Simulation summary

[r2SCAN] uranium copper germanide UCu₂Ge₂ (I4/mmm): ΔE_f = -0.34 eV/atom
[HSE06] RhPS (Pmn2₁): calculated min. direct gap = 2.40 eV
[r2SCAN] nickel manganese sulfide NiMnS₂ (R3m): ρ = 3.96 g/cc, decomposition energy ΔE_d (compound minus competing phases) = 81 meV atom⁻¹, E_coh = 4.17 eV/atom, total density of states (TDOS) at E_F = 0.42 per eV per atom
[a relaxation time of 10 fs in r²SCAN with spin-orbit coupling] Sr-Sn compound Sr₂Sn (Fm3̄m), temperature: 300, doping: 20: power factor S²σ at optimal electron doping at 300 K for a relaxation time of 10 fs = 9.1 μW/(cm K²), power factor S²σ at optimal hole doping at 300 K for a relaxation time of 10 fs = 17.2 μW/(cm K²)
[r2SCAN] Na-In-Sn compound NaInSn₂ (C222₁): ΔE_f = -0.21 eV/atom
[r²SCAN+U] lithium copper manganese oxide Li₂CuMn₃O₈ (C2/m): net magnetization = 0.57 Bohr magnetons per atom
[HSE06+D3] thallium lutetium yttrium oxide Tl₅Lu₃Y₂O₁₀ (C2/m): calculated E_g = 2.60 eV
[r2SCAN] cerium cobalt boride CeCo₃B₂ (P6/mmm), spin-restricted: ΔE_f = -0.38 eV/atom
[r²SCAN+U] Ga2O3 (Pnma): ΔE_f = -2.05 eV/atom [measured: Ga2O3 (C2/m): formation enthalpy = -1080 kJ/mol (298 K)]
[r²SCAN+rVV10] Cs2TlBiCl6 (P21/c): ρ = 4.21 g/cc, decomposition energy ΔE_d (compound minus competing phases) = 13 meV atom⁻¹, E_coh = 3.16 eV/atom
[r2SCAN] barium copper hydride BaCuH₃ (P6₃mc): ρ = 4.95 g/cc, E_coh = 2.97 eV/atom
[PBE] Gd-Pt compound Gd₂Pt₁₁ (P6/mmm): incompressibility = 191 GPa
[BEEF-vdW] yttrium rhenium osmium boride YReOs₂B₂ (Cmmm): ΔE_f = -0.27 eV/atom
[r²SCAN+U] barium iron oxide Ba₄Fe₆O₁₃ (I4̄3m): ΔE_f = -2.18 eV/atom
[the learned potential PET-MAD, at its own relaxed structure and not DFT's] ruthenium tin sulfide Ru₃Sn₂S₂ (R3̄m): relaxed volume (MLIP only) = 17.78 Å³/atom, MLIP formation energy of the MLIP-relaxed structure = -0.346 eV/atom, energy above the convex hull after relaxation with a machine-learned potential alone = 21 meV atom⁻¹
[PBE] Mo₆Sb₁₁Te₃ (Imm2): ρ = 8.46 g/cc, decomposition energy ΔE_d (compound minus competing phases) = -27 meV atom⁻¹, E_coh = 3.83 eV/atom, total density of states (TDOS) at E_F = 0.45 per eV per atom